Simulation summary

compound	space group	case	functional	remark	result
rhombohedral C5 N3 Zr8	R-3m	-	GGA-PBEsol	-	bulk modulus 249 GPa
monoclinic Cu1 S3 Sr1 Y1	P2$_{1}$/m	-	HSE06 hybrid DFT	-	formation energy -1.90 eV per atom
hexagonal Ir1 Rh1 Si2 Zn4(11-20) surface	P-6m2	slab thickness = 6.0 Å	DFT-LDA	doubtful: the cell's symmetry or starting geometry may have kept it from a lower structure	work function 4.76 eV
Ga1 N1 Ti2	-	(11-20) thin film, ca. 9 Å thick, in the ordered crystal's own setting, outermost Ti sites occupied by Fe	HSE06 hybrid DFT	-	calculated band gap 0.00 eV
orthorhombic lead ferrotantalate (Pb$_{2}$FeTaO$_{6}$)	Amm2	-	r2SCAN meta-GGA	not the ground state	calculated widest gap near the Fermi level 0.264 eV; calculated gap between filled and empty levels 0.264 eV
trigonal Cd3 Hg1 Te6 Zn2	P3m1	neutral Hg antisite on the Te site (site 4 of 6), supercell of 36 atoms	r2SCAN meta-GGA	doubtful	net spin moment of the cell 0.235 μB; largest spin moment on one atom 0.025 μB
RhPd3Au5	Imm2	-	r2SCAN meta-GGA	-	formation energy -0.01 eV per atom
rhombohedral La3 Rh8 Sr1	R3m	neutral missing La atom (next to 4 La and 12 Rh), supercell of 36 atoms	HSE06 hybrid DFT	-	density of states within about 0.4 eV of the Fermi level 0.536 states/eV per atom
hexagonal Co1 Si1 Ti1	P-62m	-	HSEsol	-	density of states within about 0.4 eV of the Fermi level 0.327 states/eV per atom
WP2	C2/m	neutral P-on-W antisite, 36-atom cell	r2SCAN meta-GGA	doubtful: the average over energy may be far from the value at the Fermi level itself, and can even change the other way	density of states within about 0.4 eV of the Fermi level 0.275 states/eV per atom
monoclinic Al3 Ga3 Zn2	C2/m	-	GGA-PBEsol	-	volume 16.1 Å³ per atom
monoclinic Ni7 Pt5(001) surface	C2/m	slab thickness = 11.0 Å	HISS	doubtful: the cells may be in different spin or electronic states, so their differences needn't come from the stated change	density of states within about 0.2 eV of the Fermi level 0.281 states/eV per atom; spin polarisation near the Fermi level -21.70 %; largest spin moment on one atom 1.299 μB